Computed values

Within HSE06, La2 O6 Sn1 Yb1 in R-3 is found to have a theoretical smallest direct band-gap energy E$_g$,dir of 1.51 eV, a theoretical band gap with SOC of 0.97 eV and a theoretical lowest direct bandgap including spin-orbit interaction of 1.01 eV. Ge1 Si2 Ta5 in I4/mcm was studied in r²SCAN, where its average net Bader charge per Ta atom equals 0.77 e, its average net Bader charge per Ge atom equals -1.32 e and its average net Bader charge per Si atom equals -1.26 e. Within r²SCAN+U, CaMgVF6 in P-31c is found to have a main component V$_{zz}$ of the EFG tensor at F of -4.43 ×10²¹ V/m² and a η of the EFG at F of 0.45. Within r²SCAN+U, Cs3 I6 U1 in P4$_2$/m is found to have an average net Bader charge per Cs atom of 0.84 e, an average net Bader charge per U atom of 1.88 e and an average net Bader charge per I atom of -0.73 e. Nb15Rh in Pm-3m was studied in r²SCAN, where its ε″ (interband, 3 eV) equals 17 and its ε″ (interband, 5 eV) equals 17. Ir1 La6 S2 Se3 in C2/m was studied in r²SCAN+rVV10, where its optical reflectivity R at 450 nm equals 28 %, its optical reflectivity R at 550 nm equals 16 %, its optical reflectivity R at 633 nm equals 20 % and its optical reflectivity R at 650 nm equals 23 %. C30H30HgN4 in P-1 was studied in r²SCAN+rVV10, where its carbon 2p occupation number per atom equals 2.9 and its occupied C 2p band center relative to the valence band maximum equals -5.62 eV. Al3 Ti2 V4 in C2/m was studied in r²SCAN, where its Ti 3d projected DOS at the Fermi level (states/eV per Ti atom) equals 0.62, its V 3d projected DOS at the Fermi level (states/eV per V atom) equals 0.86 and its Al 3p projected DOS at the Fermi level (states/eV per Al atom) equals 0.18. Within r²SCAN+rVV10, Bi2 Sb1 Te1 in R-3m is found to have an average net Bader charge per Bi atom of 0.40 e, an average net Bader charge per Sb atom of -0.33 e and an average net Bader charge per Te atom of -0.47 e. Zr5Zn4In in P4/mmm was studied in r²SCAN, where its 11 component of the elastic stiffness tensor in Voigt notation equals 139 GPa, its 12 component of the elastic stiffness tensor in Voigt notation equals 90.5 GPa, its 13 component of the elastic stiffness tensor in Voigt notation equals 101 GPa, its 33 component of the elastic stiffness tensor in Voigt notation equals 129 GPa, its 44 component of the elastic stiffness tensor in Voigt notation equals 73.9 GPa and its 66 component of the elastic stiffness tensor in Voigt notation equals 69.1 GPa. Na2CaZnBi2 in Pmc21 was studied in r²SCAN+rVV10, where its atomic volume equals 27 Å3/atom. N1 Sc2 Zn1 Zr1 in P4/mmm was studied in r²SCAN, where its optical dielectric constant (real part, 633 nm) equals 13 and its imaginary part of the dielectric function at 633 nm equals 16.